| crystal | system | functional | remark | avg. bond length (stretching bonds) [Å] |
|---|---|---|---|---|
| (101) surface of α-cristobalite SiO2 with 4.9 Q³ silanols/nm² | band of the O-H stretch of weakly hydrogen-bonded OH bonded to Si (one mode per cell) at the reacting site before the step Ta-O-H* + HfCl4 → Ta-O-HfCl3* + HCl (earlier: TaCl5 binds at O-H and loses Cl as HCl, then H2O replaces the grafted group's Cl with OH, releasing HCl (four times)), 1.6 nm² cell | GGA-PBEsol | - | 0.986 |
| clean Ru(0001) surface | band of the Al-C stretch of CH3 bonded to Al (one mode per cell) at the reacting site after the step AlMe2(OiPr) → AlMe(OiPr)* + Me*, 1.0 nm² cell | rev-vdW-DF2 | the product may have lower forms | 1.968 |
| clean β-Si3N4(0001) surface | band of the symmetric Si-C stretch of CH3 bonded to Si (one mode per cell) at the reacting site after the step SiMe3(NMe2) → SiMe3* + NMe2*, 1.5 nm² cell | GGA-PBEsol | the product may have lower forms | 1.867 |
| otherwise H-terminated Si(110) | band of the symmetric Si-H stretch of SiH3 bonded to Si (one mode per cell) at the reacting site after the step Si2H6(g) → SiH3* + SiH3* (at two bonded surface atoms (bare Si and bare Ge)), 1.3 nm² cell | rev-vdW-DF2 | the product may have lower forms | 1.499 |